- reaction Ru(CH2CHCHCH2)(PhEt)* + O* → Ru(cyclo[C(CHCH3)CHCHCHCHCH])(CH2CHCHCH2)* + OH* on Ru(0001), PhEt: ethylbenzene: harmonic transition-state theory on rev-vdW-DF2 (remark: this method missed its lab check on barriers; the barrier may be too low, as DFT didn't follow the whole path) 200 °C forward rate constant per site at unit coverages, log10(k/s⁻¹) -3.2, 300 °C forward rate constant per site at unit coverages, log10(k/s⁻¹) -0.4, 400 °C forward rate constant per site at unit coverages, log10(k/s⁻¹) 1.7, base-10 logarithm of the per-site reverse rate constant in s⁻¹ at 300 °C and unit coverages -5.4
- reaction MoCp(CO)(NO)* → MoCp(NO)* + CO* on Mo(321): harmonic transition-state theory on optB88-vdW//rev-vdW-DF2 (remark: the same calculation in rev-vdW-DF2 missed its lab check on barriers; the barrier may be far too high, as the path may not begin at the reactant's lowest pose; only an estimate, as no saddle converged) lg(k_fwd/s⁻¹) at 200 °C 7.4, lg(k_fwd/s⁻¹) at 300 °C 8.3, lg(k_fwd/s⁻¹) at 400 °C 8.9, base-10 logarithm of the per-site reverse rate constant in s⁻¹ at 300 °C and unit coverages 9.1